Compound, System, Theory, Remark, Result
non-crystalline GeS2, "one Xe atom, site of lowest insertion energy in one supercell, nearest atom of the unperturbed glass 2.87 Å from its center, tightest contact Xe–S 3.55 Å, thermal motion neglected", r2SCAN+rVV10, a learned potential made the glass, harmonic wavenumber of the guest with the glass held still (highest mode) 70 cm-1; harmonic wavenumber of the guest with the glass held still (2nd highest mode) 50 cm-1; harmonic wavenumber of the guest with the glass held still (3rd highest mode) 40 cm-1
glassy SiO_x at x = 1.75 (Si40O70 structural model), "one N2 molecule, site of lowest insertion energy in one supercell, nearest atom of the unperturbed glass 3.4 Å from its center, tightest contact N–O 3.31 Å, thermal motion neglected", r2SCAN+rVV10, the glass is a bond-switching model, harmonic wavenumber of the guest with the glass held still (highest mode) 2490 cm-1; harmonic wavenumber of the guest with the glass held still (2nd highest mode) 80 cm-1; harmonic wavenumber of the guest with the glass held still (3rd highest mode) 50 cm-1; harmonic wavenumber of the guest with the glass held still (4th highest mode) 40 cm-1
non-crystalline As2Se3, "one CO2 molecule, site of lowest insertion energy in one supercell, nearest atom of the unperturbed glass 2.81 Å from its center, tightest contact O–As 3.11 Å, thermal motion neglected", r2SCAN+rVV10, a learned potential made the glass, harmonic wavenumber of the guest with the glass held still (7th highest mode) 110 cm-1; harmonic wavenumber of the guest with the glass held still (8th highest mode) 90 cm-1; harmonic wavenumber of the guest with the glass held still (9th highest mode) 70 cm-1
amorphous HfAl2O5, "one Ar atom, at one cell's bottleneck, in a ring of 4 Al, 1 Hf and 5 O atoms, centred 0.97 Å from the nearest atom of the undisturbed glass, closest contact Ar to Al 2.41 Å, at the transition state", r2SCAN+rVV10, a learned potential made the glass; bonds of the glass change; a lower path may be missing, harmonic wavenumber of the guest with the glass held still (highest mode) 320 cm-1; harmonic wavenumber of the guest with the glass held still (2nd highest mode) 250 cm-1
amorphous LaAlO3, "one H2 molecule, at one cell's lowest site, centred 2.4 Å from the nearest atom of the undisturbed glass, closest contact H to O 2.29 Å, at rest", r2SCAN+rVV10, a learned potential made the glass, harmonic wavenumber of the guest with the glass held still (highest mode) 4100 cm-1; harmonic wavenumber of the guest with the glass held still (2nd highest mode) 1020 cm-1; harmonic wavenumber of the guest with the glass held still (3rd highest mode) 740 cm-1; harmonic wavenumber of the guest with the glass held still (4th highest mode) 480 cm-1; harmonic wavenumber of the guest with the glass held still (5th highest mode) 410 cm-1; harmonic wavenumber of the guest with the glass held still (6th highest mode) 160 cm-1
non-crystalline MgAl2O4, "one Ne atom, at one cell's bottleneck, in a ring of 2 Al, 2 Mg and 4 O atoms, centred 1.2 Å from the nearest atom of the undisturbed glass, closest contact Ne to Mg 1.93 Å, at the transition state", r2SCAN+rVV10, a learned potential made the glass; bonds of the glass change, harmonic wavenumber of the guest with the glass held still (highest mode) 450 cm-1; harmonic wavenumber of the guest with the glass held still (2nd highest mode) 320 cm-1